| Crystal | Space group | Theory | Enthalpy of formation [eV atom⁻¹] |
|---|---|---|---|
| La-Cu-Ga compound LaCu2Ga3 | P6/mmm, hexagonal | TM | -0.5 |
| CsRbNa2Se2 (cesium rubidium sodium selenide) | P4mm, tetragonal | PET-OMat-S+D3(BJ) (machine-learned potential) | -1.1 |